Computed values

HCl adsorbed on amorphous Si3N4 with 4.3 NH2 and 4.3 NH per nm², coverage 0.86 per nm², intact by r2SCAN+rVV10 (remark: not checked against measurements; one small patch, and a learned potential made the glass; the surface is metastable, as it has a lower form; at best metastable, as a reacted form is lower in r2SCAN+rVV10) → E_slab+ads − E_slab − E_ads,free -0.24 eV
CH3* on Si-terminated CoSi2(111) by r2SCAN+rVV10//rev-vdW-DF2 (remark: the same calculation in rev-vdW-DF2 missed its lab check) → chemisorption or physisorption energy (negative if bound) -2.34 eV, E_f (vs. CH4(g), H2(g)) 0.01 eV
HCN on CN/Ir(111) at a precoverage of 6.8 CN/nm², 1.03 nm² cell by RPBE//rev-vdW-DF2 (remark: the same calculation in rev-vdW-DF2 missed its lab check on clean surfaces; the search may have missed a lower arrangement of the layer) → chemisorption or physisorption energy (negative if bound) -0.75 eV, shift in adsorption energy vs. the clean surface (positive if weaker) -0.08 eV
acetic acid adsorbed on bare anatase TiO2(101), coverage 0.86 per nm², intact by rev-vdW-DF2//r2SCAN+rVV10 → E_slab+ads − E_slab − E_ads,free -1.18 eV
atomic hydrogen on clean a-InGaZnO4, coverage 0.86 per nm² by r2SCAN+rVV10 (remark: not checked against measurements; a self-trapped state could be lower; the gap nearly closes, so it's sensitive to the cell and method; one small patch, and a learned potential made the glass) → E_slab+ads − E_slab − E_ads,free -2.91 eV, ΔE_ads relative to ½ H2(g) -0.58 eV
Mo(CO)6 adsorption on OH- and H-covered Si(100)-2×1, one OH and one H per dimer, all OH on the same side of the row, coverage 0.85 per nm², intact by r2SCAN+rVV10 (remark: not checked against measurements) → E_slab+ads − E_slab − E_ads,free -0.48 eV
Si/Ti-terminated Ti5Si3(0001) with adsorbed CH3C(CH3)O by r2SCAN+rVV10//rev-vdW-DF2 (remark: the same calculation in rev-vdW-DF2 missed its lab check; run without spin, with rev-vdW-DF2's change with spin added; the program warned about an electronic state) → chemisorption or physisorption energy (negative if bound) -2.88 eV, E_form (ref. CH4(g), H2O(g), H2(g)) 0.35 eV
RuCp2 adsorbed on Si0.5Ge0.5(100), with OH on each dimer's Si and H on its Ge, on alternate sides of the row, coverage 0.82 per nm², intact by HSE06-D3//r2SCAN+rVV10 (remark: not checked against measurements; one random arrangement of the alloy) → E_slab+ads − E_slab − E_ads,free -0.88 eV